- Al<sub>2</sub>N<sub>4</sub>NbO<sub>2</sub>Ta [P1], substitutional silicon impurity at the nitrogen site (site 3 of 4), 1 of 12 replaced: HSE06@PBE calculated largest energy gap near the Fermi level 1.498 eV, calculated gap between the highest occupied and lowest unoccupied levels 1.498 eV, total spin magnetic moment of the cell 1 μB, largest atomic spin magnetic moment 0.178 μB
- phenacite-type Ge<sub>3</sub>N<sub>4</sub>, neutral nitrogen monovacancy (site 2 of 2), N-rich limit, 28-atom supercell: r²SCAN+D3(BJ) (remark: doubtful: it includes the strain energy of another functional's geometry) E<sub>f</sub> 3.17 eV
- AlBNP [P-6m2]: hybrid DFT (HSE06) calculated band gap 0.48 eV
- Br<sub>5</sub>Cl<sub>3</sub>Ta<sub>2</sub> [Cm]: optB86b-vdW calculated band gap 0.91 eV
- MgHgZnTe3 [P3m1], (11-20) surface, 6.7 Å film: hybrid DFT (HSE06) calculated direct band gap 2.286 eV
- Al<sub>4</sub>CuRh [I422], neutral copper monovacancy, 24-atom supercell: DFT-PBE density of states N(E) averaged over approximately E<sub>F</sub> ± 0.4 eV 0.442 states/eV per atom
- CoCu, film with its surfaces parallel to the (11-20) planes, about 7 Å thick, with aluminum in place of the outermost cobalt: DFT-PBEsol density of states N(E) averaged over approximately E<sub>F</sub> ± 0.2 eV 0.827 states/eV per atom, spin polarisation near the Fermi level -43.48 %
- AsGa<sub>4</sub>P<sub>3</sub> [Amm2], neutral gallium-on-phosphorus antisite (site 1 of 2), 32-atom cell, chemical potentials of the pure elements: MACE-MPA-0 (machine-learned potential) E<sub>f</sub> 1.53 eV
- TiMoGe2Si2 [C2], (100) surface, 6.3 Å film: DFT (r2SCAN) calculated band gap 0.00 eV
- GeSiO4 [P21], (001) surface, 21.1 Å film: DFT (LDA) electron affinity (EA) 5.23 eV
- Sc2AlGaO6 [R3]: DFT-PBEsol (remark: doubtful: it includes the strain energy of another functional's geometry) formation energy -3.01 eV/atom
- CuNi [C2/m]: AM05 avg. Fermi velocity v<sub>F</sub> 2.321 10⁵ m/s
- W3MoO12 [P4mm], Ta substituting for W (site 2 of 3), 1 in 6: DFT-PBE calculated largest energy gap near the Fermi level 0.218 eV, calculated gap between the highest occupied and lowest unoccupied levels 0.000 eV
- AsBrSn<sub>2</sub> [Pmn2<sub>1</sub>], atomically thin sheet, 2 ML: DFT-PBE electron affinity (EA) 4.79 eV
- hcp Ag [P63/mmc], (0001) surface, 9.5 Å film: DFT-PBEsol work function Φ 4.59 eV; vs expt.: Ag (Fm-3m): work function = 4.3 eV (bulk)
- HfW<sub>4</sub>Zr [F-43m]: DFT-PBE lattice constant a 7.638 Å
- α-cristobalite GeO<sub>2</sub> [P4<sub>1</sub>2<sub>1</sub>2], (001) slab, 9.1 Å thick film: DFT-PBEsol (remark: doubtful: it includes the strain energy of another functional's geometry) surface energy 1.54 J/m²
- C49 HfSi<sub>2</sub>, (001) slab, 3.6 Å thick film: vdW-DF (remark: doubtful: it includes the strain energy of another functional's geometry) surface energy 1.45 J/m²
- AgSe<sub>2</sub>Tl [R3m]: DFT-PBEsol density of states N(E) averaged over approximately E<sub>F</sub> ± 0.2 eV 0.283 states/eV per atom, avg. Fermi velocity v<sub>F</sub> 3.342 10⁵ m/s
- F<sub>4</sub>Pb [I4/mmm], atomically thin sheet, 1 ML: PBE+D3 IP 10.52 eV
- PtSeTe [P-3m1], Rh substituting for Pt (next to 6 Te), 1 in 8: DFT-PBE density of states N(E) averaged over approximately E<sub>F</sub> ± 0.4 eV 0.393 states/eV per atom
- Al<sub>2</sub>CoNi [P2<sub>1</sub>], (100) slab, 13.8 Å thick film: DFT-PBE calculated band gap 0.00 eV
- MgO<sub>8</sub>W<sub>2</sub>Zn [P2], substitutional vanadium impurity at the tungsten site (site 2 of 2), 1 of 4 replaced: DFT-PBEsol total spin magnetic moment of the cell 0.999 μB, largest atomic spin magnetic moment 0.151 μB
- HfS<sub>4</sub>Sn [P-3m1], neutral hafnium-on-tin antisite, 24-atom supercell: hybrid DFT (HSE06) calculated largest energy gap near the Fermi level 1.231 eV, calculated gap between the highest occupied and lowest unoccupied levels 1.231 eV